Calculated properties

| formula | symmetry | method | result |
|---|---|---|---|
| rubidium praseodymium samarium selenide Rb3PrSm2Se6 | C2/m | r2SCAN+rVV10 | electron density of states mass 1.3 m_e; effective density of conduction states at 300 K 3.8e+19 per cm³; distance to the next conduction band 0.33 eV; hole mass 0.77 m_e; hole density of states mass 1.4 m_e; effective density of valence states at 300 K 4.4e+19 per cm³ |
| rubidium indium bromide Rb3InBr4 | I4/mmm | r2SCAN+rVV10 | electron density of states mass 1.3 m_e; effective density of conduction states at 300 K 3.6e+19 per cm³; distance to the next conduction band 0.00 eV; hole mass 0.54 m_e; hole density of states mass 1.3 m_e; effective density of valence states at 300 K 3.5e+19 per cm³ |
| rubidium silver fluoride Rb3AgF6 | P21/c | r²SCAN | electron density of states mass 31 m_e; effective density of conduction states at 300 K 4.4e+21 per cm³; distance to the next conduction band of its spin 0.00 eV; hole density of states mass 36 m_e; effective density of valence states at 300 K 5.5e+21 per cm³; distance to the next valence band of its spin 0.00 eV |
| CsPu(SO4)2 | P-1 | r²SCAN | electron density of states mass 12 m_e; effective density of conduction states at 300 K 1.1e+21 per cm³; distance to the next conduction band of its spin 0.04 eV; distance to the conduction bottom of the other spin 1.69 eV; hole density of states mass 27 m_e; effective density of valence states at 300 K 3.5e+21 per cm³ |
| rubidium uranium plutonium selenide Rb2UPu2Se6 | C2/m | r2SCAN+rVV10 | electron density of states mass 9.9 m_e; effective density of conduction states at 300 K 7.8e+20 per cm³; distance to the next conduction band of its spin 0.00 eV; distance to the conduction bottom of the other spin 0.94 eV; hole mass 2.0 m_e; hole density of states mass 3.4 m_e |
| half-Heusler ScNiBi | - | r²SCAN | electron density of states mass 2.6 m_e; effective density of conduction states at 300 K 1.1e+20 per cm³; distance to the next conduction band 1.44 eV; hole mass 0.38 m_e; hole density of states mass 1.2 m_e; effective density of valence states at 300 K 3.2e+19 per cm³ |
| SrSnTeSe | Pmm2 | r2SCAN+rVV10 | electron density of states mass 0.63 m_e; effective density of conduction states at 300 K 1.3e+19 per cm³; distance to the next conduction band 0.55 eV; hole mass 0.15 m_e; hole density of states mass 0.33 m_e; effective density of valence states at 300 K 4.7e+18 per cm³ |
| cesium sodium neptunium oxide CsNa2NpO5 | Immm | r²SCAN | electron density of states mass 36 m_e; effective density of conduction states at 300 K 5.4e+21 per cm³; distance to the next conduction band 0.67 eV; hole mass 2.0 m_e; hole density of states mass 2.0 m_e; effective density of valence states at 300 K 6.9e+19 per cm³ |